{"compound": "Ti dopant at a symmetric tilt grain boundary in bcc Mo (Σ17, boundary plane (530), rotation axis [001])", "system": "substituted for Mo, areal solute concentration 3.46 atoms/nm²", "method": "PBEsol + Landauer transport", "remark": "the same calculation in r2SCAN missed its lab check on pure metals' clean boundaries; the solute hardly binds there; the solute's site lies off the boundary plane; may not be converged", "segregation-induced change in GB specific resistance [fΩ m²]": 0.165, "area-specific resistance [fΩ m²]": 0.976, "mean probability of electron backscattering at the interface [%]": 54.7, "Landauer conductance per unit area [×10¹⁵ S/m²]": 0.5605}
{"compound": "amorphous oxide of Ga and Zn in the atomic ratio 1:2", "system": "O atom (bonded to 1 Ga and 3 Zn; 3.19 Å from the defect) at an O vacancy (charge 0; the missing O was bonded to 2 Ga and 1 Zn; nearest metals Zn at 1.5 Å, Ga at 1.9 Å, Ga at 2.4 Å, Ga at 2.9 Å and Zn at 3.2 Å)", "method": "HSE06 on r2SCAN geometries", "remark": "such values missed their lab check; a learned potential made the glass; includes a lasting rearrangement of the glass", "¹⁷O quadrupolar coupling constant C_Q [MHz]": -2.15}
{"compound": "cleavage of the Si–N bond of the silicon nitride cluster model SiF3-N(SiH3)2 by H3PO4 in aqueous solution", "system": "2 additional explicit water molecules, 1 M etchant, associative mechanism", "method": "PBE0-D3(BJ)/SMD//B3LYP-D4", "remark": "this method missed its lab check", "Gibbs free energy of association of the separated reactants into the reactant complex at 25 °C [kJ/mol]": 26.7, "ΔG‡(TS1) vs. separated reactants (Si–O formation, 25 °C) [kJ/mol]": 42.9, "ΔG of the first intermediate (adduct) vs. separated reactants at 25 °C [kJ/mol]": 25.6, "free energy of intermediate 2 (an adduct) with respect to the isolated reactants at 25 °C [kJ/mol]": 22.7, "Gibbs energy ΔG of transition state 3 (involving 2 hydrogen transfers) at 25 °C referenced to the reactants at infinite separation [kJ/mol]": 28.1, "Gibbs free energy of the third intermediate (adduct) relative to the separated reactants at 25 °C [kJ/mol]": 14.0}
{"compound": "Mg at the Σ5 [001] symmetric tilt grain boundary with (210) boundary plane in fcc Al", "system": "substituted for Al, areal solute concentration 1.12 atoms/nm²", "method": "r2SCAN + Landauer transport", "remark": "this method missed its lab check on pure metals' clean boundaries; may not be converged", "segregation-induced change in GB specific resistance [fΩ m²]": 0.044, "area-specific resistance [fΩ m²]": 0.481, "mean probability of electron backscattering at the interface [%]": 40.4, "Landauer conductance per unit area [×10¹⁵ S/m²]": 0.8412}
{"compound": "a shorted capacitor of tetragonal (P4mm) PbTiO3 (001) on SrO-ended SrRuO3(001) and under Au(001)", "system": "17 cation planes thick, ending in TiO2, cubic perovskite SrRuO3 and fcc Au strained to fit the film, abrupt single-domain model, polarized away from the top interface, planes counted from the interface that the polarization points away from", "method": "r2SCAN+rVV10", "remark": "not checked against measurements; the top electrode is strained by up to 5.7%", "out-of-plane polar offset Δz(cation–anion) at cation plane 7 [Å]": 0.23, "out-of-plane polar offset Δz(cation–anion) at cation plane 8 [Å]": 0.28, "out-of-plane polar offset Δz(cation–anion) at cation plane 9 [Å]": 0.23, "out-of-plane polar offset Δz(cation–anion) at cation plane 10 [Å]": 0.28, "out-of-plane polar offset Δz(cation–anion) at cation plane 11 [Å]": 0.23, "out-of-plane polar offset Δz(cation–anion) at cation plane 12 [Å]": 0.28}
{"compound": "gas-phase dissociative electron attachment e⁻ + Si(OMe)3(dmae) → Si(OMe)3⁻ + dmae", "system": "dmae: 2-dimethylaminoethoxo", "method": "ωB97M-V//ωB97X-D3(BJ)", "remark": "not checked against measurements", "thermochemical reaction threshold ΔE(0 K) [eV]": 3.88}
{"compound": "the reaction CH2NCH2* → CH2NCH* + H* on Al-terminated Ni2Al3(10-11)", "method": "RPBE//rev-vdW-DF2", "remark": "not checked against measurements", "reaction energy with each species adsorbed separately [eV]": 0.12}
{"compound": "ZnO", "system": "Os_Zn, net magnetization 2 μB (q = +2), 3 μB (q = +1), metastable geometry for q = +2", "method": "DD-r2SCAN", "remark": "a lower electronic state was found; the spin is unsure; from an extrapolated curve; such values missed their lab check", "Franck–Condon relaxation energy in charge state +1 after a vertical transition from charge state +2 [eV]": 1.34, "Huang–Rhys factor for lattice relaxation after the charge-state change +2 → +1, evaluated in charge state +1": 53}
{"compound": "amorphous oxide of In and Ga in the atomic ratio 1:2", "system": "In atom (bonded to 5 O at 2.07 to 2.28 Å), defect-free, melt-quenched sample 3", "method": "r2SCAN with semicore states", "remark": "such values missed their lab check, which had only other elements; a learned potential made the glass", "C_Q(¹¹⁵In) [MHz]": 356}
{"compound": "Si(100)-(2×1), with one Cl on each dimer atom", "system": "one impact of a neutral 25 eV Ne atom, incident along the normal, on a line that passes 1.91 Å from Si 1.2 Å below the top and 0.14 Å from Si 2.5 Å below the top, slab at 0 K, depths below the host's highest atom, negative above it", "method": "r2SCAN molecular dynamics", "remark": "one trajectory, not a mean", "distance from the projectile to the nearest atom at 351.2 fs [Å]": 3.59}
{"compound": "α-cristobalite SiO2(101) slab bearing 4.9 single silanols (≡Si-OH) per square nanometer of surface", "system": "band of the bend of OH bonded to Si (mixed with the Si-O stretch of OH bonded to Si; motion of the slab's own bonds; the lower in wavenumber of 2 such; one mode per cell) at the reacting site before the step O-SiMe3* + AlCl3 → O-AlCl2* + SiMe3Cl (earlier: SiMe3(NMe2) binds at O-H and loses NMe2 as HNMe2), simulation cell of 1.6 nm²", "method": "rev-vdW-DF2", "remark": "such values missed their lab check in r2SCAN+rVV10", "vibrational frequency in the harmonic approximation [cm⁻¹]": 865}
{"compound": "fluorinated monoclinic HfO2(-111) at a coverage of 18.3 F nm⁻²", "system": "recoil ejection of F from the surface, θ = 25° from the outward normal, φ random over open azimuths, highest atom F bound to the surface by 1 F-Hf bond, 1.31 nm² cell, T = 0 K", "method": "RPBE on r2SCAN geometries", "remark": "not checked against measurements", "unrelaxed binding energy of F (cost of removal as a neutral atom, all atoms fixed) [eV]": 6.79}
{"compound": "W", "space_group": "No. 223", "system": "B_i, lowest-energy site, B coordinated by 7 W, B from B2H6 with H2 released", "method": "r2SCAN+rVV10 on rescaled r2SCAN geometries", "remark": "the same calculation in r2SCAN missed its lab check on heats of solution", "heat of solution without zero-point correction [eV]": 1.95, "solution energy with zero-point vibrational energy (ZPVE) evaluated at the r2SCAN level [eV]": 1.63}
{"compound": "adsorbate-free Cu (111) facet", "system": "C atom (bonded to 3 H and C) of intact adsorbed HNEtMe, adsorbed at an areal density of 1.14/nm²", "method": "r2SCAN ΔSCF on r2SCAN+rVV10 geometries", "remark": "not checked against measurements", "initial-state part of the C 1s shift (relative to C bonded to 3 H and C in gaseous HNEtMe, after adding the adsorbate-free surface's work function) [eV]": 1.35}
{"compound": "amorphous oxide of Ga and Zn in the atomic ratio 2:1", "system": "O atom (of a hydroxyl; neighbours Ga at 1.91 Å (which has 5 O), Zn at 1.94 Å (4 O); H at 0.975 Å; 0.97 Å from the defect) at interstitial H (charge +1; as a hydroxyl; nearest metals Zn at 2.3 Å, Ga at 2.4 Å, Ga at 2.9 Å, Zn at 3.0 Å and Ga at 3.1 Å)", "method": "HSE06 ΔSCF on r2SCAN geometries", "remark": "a learned potential made the glass; includes a lasting rearrangement of the glass; without the cell's charged background, about 0.2 eV higher per unit of positive charge", "O 1s chemical shift in binding energy, referenced to the average of all O sites in the defect-free film [eV]": 1.22}
{"compound": "HOAc-aided hydrolytic cleavage of Si-O in SiF3-OSiH3 in water, SiF3-OSiH3 being a cluster model of SiO2", "system": "3 additional explicit water molecules, 1 M etchant, associative mechanism", "method": "ωB97M-V/C-PCM//B3LYP-D4", "remark": "this method missed its lab check", "G(TS4) − G(separated reactants) for Si-O cleavage at 25 °C [kJ/mol]": 36.8, "product-complex free energy at 25 °C, referenced to the free reactants [kJ/mol]": 31.7}
{"compound": "(111) surface of bixbyite Y2O3, initially bare, after O→S exchange of 9.3 per square nanometre", "system": "cell area 1.94 nm²", "method": "r2SCAN+rVV10", "remark": "a rebuilt layer, which a real surface needn't reach", "mean Bader charge before modification of surface Y bonded to 1 S of the added atoms [e]": 2.20, "mean Bader charge of surface Y bonded to 1 added S, after modification [e]": 2.17, "initial mean bond distance to back-bonded O neighbours, intact bonds, for surface Y that takes up 1 added S [Å]": 2.272, "mean d(Y–O) of intact back bonds, post-modification, surface Y with 1 added S [Å]": 2.286}
{"compound": "α-Al2O3", "system": "Zn_Al–Y_Al, charge +2, spin 3/2, about C1 symmetry, nucleus: O with 3 Al at 1.91 to 2.13 Å, with the most spin", "method": "DFT-HSE06", "remark": "the ground state is unsure", "atomic p spin population ρp (PAW sphere) [electrons]": 0.606}
{"compound": "HBr-adsorbed β-Si3N4(10-10) (4.5 molecules/nm², initially bare)", "system": "reaction HBr(g) → HBr(surface, split or whole), cell area 1.32 nm²", "method": "rev-vdW-DF2//r2SCAN+rVV10", "remark": "not checked against measurements; a rebuilt layer, which a real surface needn't reach", "ΔEr averaged over coverage from 0 to this value [eV]": -3.43, "ΔEr averaged over the coverage interval starting at 3.0 nm⁻² and ending at this coverage [eV]": -2.40}
{"compound": "4H-SiC", "system": "P_Si–Mg_Si, 4H polytype, charge -1, C1 symmetry, atom: the defect's P, with 4 C as neighbours", "method": "DFT-r2SCAN", "highest single-atom vibrational wavenumber with all other atoms frozen [cm⁻¹]": 563, "Einstein wavenumber along the intermediate principal axis (all other atoms fixed) [cm⁻¹]": 503, "Einstein wavenumber along the softest principal axis (all other atoms fixed) [cm⁻¹]": 498}
{"compound": "bare monoclinic ZrO2(-111)", "system": "ordered monolayer of the phosphonic acid C6H6F9O3P (R-PO(OH)2 → RPO3H* + H*, R = 1H,1H,2H,2H-perfluorohexyl, H* on a surface anion)", "method": "r2SCAN+rVV10 on rev-vdW-DF2 geometries", "remark": "not checked against measurements; a small difference, which magnifies errors; at one density or more, protons moved, so the layer isn't quite the equation's product", "ΔE per added molecule (2.25 → 3.38 molecules/nm², ΔE < 0 favorable) [eV]": -2.8}
{"compound": "single oxygen vacancy flanked by 2 N that substitute for 2 O, near the interface of amorphous SiO2 on amorphous InGaZnO4", "system": "6.4 Å from interface 1 on the amorphous InGaZnO4 side", "method": "HISS", "remark": "one site in one model; a metastable level in HSE06; a nearby site is lower; a lower state of another sort isn't counted; the defect moves or rebonds away from this site; includes a wider rearrangement of the stack; the same calculation in HSE06 missed its lab check", "E(+2/+1) − EV, with EV of amorphous InGaZnO4 [eV]": 2.33, "E(+1/0) − EV, with EV of amorphous InGaZnO4 [eV]": 2.06}
{"compound": "amorphous In-Ga oxide (In:Ga = 2:1)", "system": "In atom (bonded to 6 O; 3.01 Å from the defect) at interstitial H (charge +1; as a hydroxyl; nearest metals Ga at 2.3 Å, In at 2.4 Å, Ga at 2.6 Å, In at 3.0 Å and In at 3.4 Å)", "method": "DFT-r2SCAN", "remark": "such values missed their lab check, which had only other elements; a learned potential made the glass", "C_Q(¹¹⁵In) [MHz]": -204, "quadrupole asymmetry parameter η": 0.76}
{"compound": "cubic SrTiO3", "system": "Cd_Ti", "method": "r2SCAN with HSE06 band edges", "remark": "the host's gap is unsure; the carriers probably lie mostly on the host's atoms", "(0/2−) defect level above the top of the valence band [eV]": 0.73, "(0/2−) defect level below the bottom of the conduction band [eV]": 2.60}